Computed values

According to rev-vdW-DF2, SbS2 (P-3m1) has a D_calc of 4.40 g/cc, a decomposition energy ΔEd (compound minus competing phases) of 120 meV/atom and a N(EF) of 0.58 per eV per atom.
According to r²SCAN, CoNiPt (Imm2, No. 44) has a D_calc of 13.96 g/cc, a decomposition energy ΔEd (compound minus competing phases) of 25 meV/atom, a cohesive energy of 5.12 eV/atom and a N(EF) of 0.69 per eV per atom.
According to r²SCAN, Ba5Bi6O18 (P1, No. 1) has a D_calc of 8.04 g/cc, a decomposition energy ΔEd (compound minus competing phases) of 19 meV/atom, a cohesive energy of 4.41 eV/atom and a N(EF) of 0.06 per eV per atom.
At the r²SCAN level, TiVO3 (R-3, No. 148) shows a D_calc of 4.74 g/cc, a decomposition energy ΔEd (compound minus competing phases) of -29 meV/atom and a cohesive energy of 6.56 eV/atom.
According to r²SCAN+rVV10, NaAlSb4 (Pnma, No. 62) has a D_calc of 4.89 g/cc, a decomposition energy ΔEd (compound minus competing phases) of 13 meV/atom and a cohesive energy of 2.89 eV/atom.
According to r²SCAN, La4BiO4I (Cmmm) has a D_calc of 6.86 g/cc, a decomposition energy ΔEd (compound minus competing phases) of -54 meV/atom and a cohesive energy of 6.16 eV/atom.
According to r²SCAN, V4CP3 (P6_3/mmc, No. 194) has a D_calc of 5.30 g/cc, a decomposition energy ΔEd (compound minus competing phases) of 2 meV/atom, a cohesive energy of 5.41 eV/atom and a N(EF) of 0.40 per eV per atom.
At the r²SCAN+rVV10 level, SrThP2 (I4_1/amd, No. 141) shows a D_calc of 5.84 g/cc, a decomposition energy ΔEd (compound minus competing phases) of 35 meV/atom and a cohesive energy of 5.44 eV/atom.
According to r²SCAN, ZrSi2O6 (C2/c) has a D_calc of 3.50 g/cc, a decomposition energy ΔEd (compound minus competing phases) of 58 meV/atom and a cohesive energy of 6.77 eV/atom.
At the r²SCAN+D4 level, triclinic RhBi2 shows a D_calc of 11.28 g/cc, a decomposition energy ΔEd (compound minus competing phases) of 21 meV/atom and a N(EF) of 0.17 per eV per atom. As measured, RhBi2 (arsenopyrite, P21/c) has a density of 11.79 g/cm³ (298 K).
At the r²SCAN+rVV10 level, Mg2CdAs2 (Fdd2, No. 43) shows a D_calc of 4.42 g/cc and a cohesive energy of 2.74 eV/atom.
According to optB86b-vdW, AlS (aluminum monosulfide) (R-3m, No. 166) has a D_calc of 2.24 g/cc and a decomposition energy ΔEd (compound minus competing phases) of 36 meV/atom.
At the r²SCAN+rVV10 level, GaAlSb2 (P-4m2, No. 115) shows a D_calc of 4.90 g/cc, a decomposition energy ΔEd (compound minus competing phases) of 4 meV/atom and a cohesive energy of 3.31 eV/atom.
According to r²SCAN, CuGaSe2 (copper gallium selenide) (P-4m2, No. 115) has a D_calc of 5.55 g/cc, a decomposition energy ΔEd (compound minus competing phases) of 11 meV/atom and a cohesive energy of 3.51 eV/atom. In experiments on CuGaSe2 (I-42d), the cohesive energy is 3.456 eV per atom (mass spectrometry). In experiments on CuGaSe2 (chalcopyrite, I-42d), the density is 5.57 g/cm³ (298 K).
At the r²SCAN+rVV10 level, TaW2ReS8 (Pmmn, No. 59) shows a D_calc of 7.51 g/cc, a decomposition energy ΔEd (compound minus competing phases) of -18 meV/atom and a cohesive energy of 5.78 eV/atom.
According to r²SCAN+U, Mg3TiO4 (I4/mmm, No. 139) has a D_calc of 3.91 g/cc and a decomposition energy ΔEd (compound minus competing phases) of 94 meV/atom.
At the r²SCAN level, BaRh2B2 (I4/mmm, No. 139) shows a D_calc of 6.93 g/cc, a decomposition energy ΔEd (compound minus competing phases) of -44 meV/atom, a cohesive energy of 5.64 eV/atom and a N(EF) of 0.22 per eV per atom.
According to r²SCAN+rVV10, Bi4TaO4(AsO4)3 (P-4, No. 81) has a D_calc of 8.12 g/cc, a decomposition energy ΔEd (compound minus competing phases) of 17 meV/atom and a cohesive energy of 4.74 eV/atom.
At the r²SCAN level, Cr5Si3 (I4/mcm) shows a D_calc of 5.86 g/cc, a decomposition energy ΔEd (compound minus competing phases) of 26 meV/atom, a cohesive energy of 4.12 eV/atom and a N(EF) of 0.53 per eV per atom. In the lab, it shows a density of 5.9 g/cm³ (X-ray).
According to r²SCAN+rVV10, C20H56Br (C2, No. 5) has a D_calc of 0.81 g/cc, a decomposition energy ΔEd (compound minus competing phases) of 48 meV/atom, a cohesive energy of 3.90 eV/atom and a N(EF) of 0.03 per eV per atom.
According to r²SCAN+D4, beta-arsenic(III) telluride (R-3m, No. 166) has a D_calc of 6.20 g/cc and a decomposition energy ΔEd (compound minus competing phases) of 19 meV/atom. In the lab, As2Te3 (C2/m) shows a density of 6 g/cm³ (300 K).
According to r²SCAN, V2Mo2Fe2Si5 (Ibam, No. 72) has a D_calc of 6.51 g/cc, a decomposition energy ΔEd (compound minus competing phases) of 42 meV/atom, a cohesive energy of 5.25 eV/atom and a N(EF) of 0.63 per eV per atom.
At the r²SCAN level, HfZn5 (F-43m) shows a D_calc of 9.05 g/cc, a decomposition energy ΔEd (compound minus competing phases) of 208 meV/atom, a cohesive energy of 2.27 eV/atom and a N(EF) of 0.38 per eV per atom.
At the r²SCAN level, MnBeB3 (Cm, No. 8) shows a D_calc of 4.22 g/cc, a decomposition energy ΔEd (compound minus competing phases) of 94 meV/atom, a cohesive energy of 5.28 eV/atom and a N(EF) of 0.06 per eV per atom.
According to r²SCAN+rVV10, GeSeS (I2_12_12_1, No. 24) has a D_calc of 4.04 g/cc, a decomposition energy ΔEd (compound minus competing phases) of 4 meV/atom and a cohesive energy of 3.63 eV/atom. When GeSeS (α) is measured, the density is 4 g/cm³.
According to r²SCAN, Zr3TeSe2 (P-62m, No. 189) has a D_calc of 7.20 g/cc, a decomposition energy ΔEd (compound minus competing phases) of 23 meV/atom, a cohesive energy of 5.43 eV/atom and a N(EF) of 0.10 per eV per atom.
At the r²SCAN level, In2TiSe5 (C2/m, No. 12) shows a D_calc of 5.33 g/cc, a decomposition energy ΔEd (compound minus competing phases) of 78 meV/atom and a cohesive energy of 3.61 eV/atom.
According to r²SCAN+rVV10, PbGa2Te4 (I422, No. 97) has a D_calc of 6.44 g/cc, a decomposition energy ΔEd (compound minus competing phases) of 38 meV/atom and a cohesive energy of 3.12 eV/atom.
At the r²SCAN level, CdZnSi2As2P2 (P1, No. 1) shows a D_calc of 4.35 g/cc, a decomposition energy ΔEd (compound minus competing phases) of 25 meV/atom and a cohesive energy of 3.33 eV/atom.
At the r²SCAN+D4 level, SiI2 (silicon diiodide) (R-3m, No. 166) shows a D_calc of 4.47 g/cc and a decomposition energy ΔEd (compound minus competing phases) of 332 meV/atom.
According to r²SCAN, Pb2HfTiO6 (R3) has a D_calc of 9.17 g/cc, a decomposition energy ΔEd (compound minus competing phases) of 25 meV/atom and a cohesive energy of 6.01 eV/atom.
According to HSE06+D3, BaGa2Sb2 (Pnma, No. 62) has a D_calc of 5.80 g/cc and a decomposition energy ΔEd (compound minus competing phases) of 97 meV/atom. Experiment gives BaGa2Sb2 (orthorhombic, Pnma) a density of 5.95 g/cm³ (calculated from X-ray cell).